| crystal | symmetry | system | theory | result |
|---|---|---|---|---|
| Ga2Al3PAs4 | R3m, No. 160 | Be substitutional on Al (site 2 of 3), 1 out of 21 | PET-OMat-S (machine-learned potential) | energy of substitution 0.76 eV |
| MnCoSn4 | - | (100) surface slab, t ≈ 10 Å, outermost Sn atoms replaced with Pb | DFT-r2SCAN | net spin moment 0.75 μB/atom |